Simulation summary

SiHOC(CH3)(CHC(CH3)(O))/Pt(111) / rev-vdW-DF2 / nearest-neighbour O_ads–Pt_surf distance 2.19 angstrom / nearest-neighbour C_ads–Pt_surf distance 2.12 angstrom / nearest-neighbour Si_ads–Pt_surf distance 2.31 angstrom / maximum C–C bond distance in the adsorbate 1.53 angstrom / longest C-O bond length in the adsorbate 1.41 angstrom / r(O–Si) within the adsorbate 1.67 angstrom